DFT results

Calculations on Ba_Zr in m-ZrO2 (N↑ − N↓ equivalent to 1 μB at q = -1 and 0 μB at q = -2) with HISS (remark: one charge is never the lowest (negative U); such barriers missed their lab check, and real ones can be far lower) yield a classical barrier for electron capture at charge state -1 (configuration-coordinate diagram) of 0.76 eV and a ΔE_b for e⁻ capture (Marcus), initial charge state -1 of 1.02 eV.

Calculations on the Ti_Hf-N_i complex in monoclinic HfO2 in P2_1/c (net magnetization 0 μB (q = +1), 1 μB (q = 0), metastable geometry for q = +1) with DD-r2SCAN (remark: a lower electronic state was found; one charge is never the lowest (negative U); the host also self-traps holes; such barriers missed their lab check, and real ones can be far lower) yield an E_b,p (classical, CC diagram, q = 0 before capture) of 0.12 eV and a Marcus barrier for hole capture in charge state 0 of 0.10 eV.

With DFT (r2SCAN), we obtain for the Ge_Si-Pt_Si complex in Si (N↑ − N↓ equivalent to 0 μB at q = +2 and 1 μB at q = +1) (remark: the pair isn't bound at some charges; one charge would lose its carrier to a band; such barriers missed their lab check, and real ones can be far lower) an E_b,p (classical, CC diagram, q = +1 before capture) of 0.03 eV.

Calculations on Al on Hf's site in HfZrO4 in Pc (net spin 1 μB at charge 0 and 0 μB at charge -1) with hybrid DFT (HSE06) (remark: the same atoms are lower as another defect; the host also self-traps holes; from an extrapolated curve; such barriers missed their lab check, and real ones can be far lower) yield an E_b,p (classical, CC diagram, q = -1 before capture) of 0.01 eV and a Marcus barrier for hole capture in charge state -1 of 0.02 eV.

Calculations on Ge_Al in sapphire (Al2O3) (N↑ − N↓ equivalent to 1 μB at q = 0 and 0 μB at q = -1) with hybrid DFT (HSE06) (remark: one charge is never the lowest (negative U); such barriers missed their lab check, and real ones can be far lower) yield a classical barrier for electron capture at charge state 0 (configuration-coordinate diagram) of 0.17 eV, a ΔE_b for e⁻ capture (Marcus), initial charge state 0 of 0.19 eV and a Marcus barrier for hole capture in charge state -1 of 1.83 eV.